* Mo lattice-matched in-plane to an Ta(110) substrate: r²SCAN+rVV10 ε∥ vs. own bcc (110) (+ tensile, − compressive) 4.8 %
* product complex (PC) for the ligand exchange RhCl3(g) + AlI3(g) → RhCl2I(g) + AlClI2(g), singlet spin state: ωB97M-V//ωB97X-D3(BJ) (remark: not checked against measurements; a ground state's spin is unsure) enthalpy minus the summed enthalpies of the isolated reactants, all at 298 K -267.3 kJ/mol
* the reaction Mo((CH3)3CN)* → Mo(CH3C(CH2)(CH3)N)* + H* on Mo/N-terminated β-Mo2N(001): rev-vdW-DF2 (remark: this method puts whole depositions too far uphill; the program warned about an electronic state) reaction energy with each species adsorbed separately 0.04 eV
* glassy InGaZnO4, O atom (neighbours Ga at 2.04 Å (which has 5 O), In at 2.05 Å (5 O), In at 2.18 Å (6 O); 2.61 Å from the defect) at interstitial H (charge -1; as H on metal; nearest metals Zn at 1.7 Å, Zn at 1.7 Å, In at 2.6 Å, Ga at 3.3 Å and Zn at 3.3 Å): r²SCAN (remark: not checked against measurements; a learned potential made the glass; usually not the lowest form at this charge; without the cell's charged background, about 0.2 eV higher per unit of positive charge; with the core hole its sign may differ) initial-state ΔBE(O 1s) vs. the O mean in the defect-free film -0.71 eV, O 1s binding energy shift without final-state effects, relative to the same atom in the absence of the defect -0.63 eV
* gaseous Pd(acac)2, name: bis(acetylacetonato)palladium: ωB97M-V//ωB97X-D3(BJ) (remark: not checked against measurements) vertical ionization potential 8.12 eV, AIE 7.83 eV, adiabatic electron affinity (EA_a) 1.17 eV, anion VDE 2.34 eV
* CH3O adlayer/HfSi(210) (Si-terminated, b < c < a), slab area 1.07 × 10⁻¹⁴ cm² per cell: optB88-vdW//rev-vdW-DF2 (remark: not checked against measurements; the surface itself rearranges) ΔEf per adsorbate at θ = 9.4 nm⁻² (ref. CH4(g), H2O(g), H2(g)) -0.03 eV
* baddeleyite-type hafnium(IV) oxide, substitutional Be on the Hf site (BeHf), charge -2, atom: O with 1 Be at 1.53 Å and 2 Hf at 2.05 to 2.11 Å, 1.5 Å from the defect: r²SCAN ΔSCF (remark: such values missed their lab check) O 1s binding energy shift with respect to the corresponding site in the pristine bulk -0.25 eV, O 1s binding energy minus its site-averaged value in the defect-free lattice -0.50 eV, O 1s initial-state CLS vs. the equivalent site in defect-free bulk -0.57 eV, screening contribution to the O 1s binding-energy shift with respect to the corresponding site in the pristine crystal 0.32 eV
* CoCp(CO)2 adsorbed on a free monolayer of MoS2, coverage 0.72 per nm², intact: ωB97M-V//r²SCAN+rVV10 (remark: not checked against measurements) E_ads (negative for stable adsorption) -0.61 eV
* diamond cubic elemental silicon (space group Fd-3m), defect pair of Ge on a lattice site and interstitial Fe (Ge_Si–Fe_i), charge +1, spin 3/2, about Cs symmetry, nucleus: Si with 3 Si at 2.35 Å and 1 Ge at 2.39 Å, 4.62 Å from the atom with the most spin: PBEsol on HSE06 geometries (remark: the isotropic part lacks core polarization) Fermi-contact hyperfine coupling a for silicon-29 -2.99 MHz, silicon-29 dipolar hyperfine coupling constant (A∥ − A_iso)/2 -0.63 MHz
* a-Al2O3 with a surface OH coverage of 7.2 per nm², Mo(CO)6 adsorbed on a full inhibitor layer of ethanethiol (bound by EtSH + OH* → C2H5S* + H2O; 4.5 per nm²), 1.11 nm² of surface per supercell: ωB97M-V//r²SCAN+rVV10 (remark: not checked against measurements; one patch of a glass that a learned potential made; the slab has a lower form) molecular ΔE_ads (negative for binding) -0.55 eV
* amorphous multicomponent oxide with In, Ga and Zn cations in a mole ratio of 5:1:6, O atom (neighbours Zn at 1.95 Å (which has 3 O), Zn at 2.15 Å (4 O), In at 2.18 Å (6 O), Zn at 2.20 Å (4 O); 2.6 Å from the defect) at an O vacancy holding one H (charge 0; as H on metal; the missing O was bonded to 2 In and 2 Zn; nearest metals Zn at 1.9 Å, Zn at 2.1 Å, In at 2.1 Å, In at 2.3 Å and In at 3.7 Å): LAK on r²SCAN geometries (remark: a learned potential made the glass; this form is never the stable one in HSE06) integrated s spin density within the atom's PAW sphere 0.003 electrons, p-orbital spin population in the atom's PAW sphere 0.067 electrons
* single Rh adatom at an Bi-substituted A-type step of Rh(111), with every second edge atom replaced by Bi: transition-state theory on PBEsol (remark: the same calculation in r2SCAN+rVV10 missed its lab check on barriers; the adatom is metastable, as it's lower once it enters or rearranges the surface; the added element's arrangement is assumed) terrace site-to-site jump frequency per path at 25 °C 1.3e+10 s⁻¹, terrace site-to-site jump frequency per path at 100 °C 3.5e+10 s⁻¹
* amorphous multicomponent oxide with In, Ga and Zn cations in a mole ratio of 1:1:4, Zn atom (bonded to 4 O; 3.20 Å from the defect) at an O vacancy (charge +2; the missing O was bonded to 1 In and 3 Zn; nearest metals In at 2.0 Å, Zn at 2.4 Å, Zn at 2.4 Å, Zn at 2.5 Å and Zn at 3.1 Å): LAK on r²SCAN geometries (remark: such values missed their lab check; a learned potential made the glass) zinc-67 quadrupolar coupling C_Q 32.4 MHz
* α-cristobalite SiO2(101) with 4.9 Q³ silanols/nm², O atom (in a molecule with no bond to the surface; bonded to C; accepting 2 H bonds from O) of intact adsorbed 2,2,6,6-tetramethyl-3,5-heptanedione (enol), at a coverage of 0.61/nm²: PBEsol ΔSCF on r²SCAN+rVV10 geometries (remark: its lab check passed, but had no case like this) O 1s binding energy (referenced to the vacuum level of the adsorbate-free surface, calibrated to one measured line) 537.84 eV, binding energy offset of the oxygen 1s photoemission peak from the substrate's own peak -0.10 eV
* pair of neutral P and Os atoms in vacuum, lowest electronic state obtained, classical binary collision, repulsive part of the potential only, phosphorus on osmium at rest, incident energy in the lab frame: scalar-relativistic r²SCAN (remark: not checked against measurements) nuclear contribution to the stopping cross section at 116 eV 110 eV Å², nuclear contribution to the stopping cross section at 349 eV 208 eV Å², nuclear contribution to the stopping cross section at 1163 eV 369 eV Å², nuclear contribution to the stopping cross section at 3488 eV 566 eV Å²
* In-Ga-O in the amorphous phase (In:Ga at. ratio 2:1), O atom (bonded to 4 In at 2.13 to 2.24 Å), no defects, quench #1: r²SCAN with semicore states (remark: such values missed their lab check; a learned potential made the glass) ¹⁷O quadrupole coupling constant (C_Q) 2.78 MHz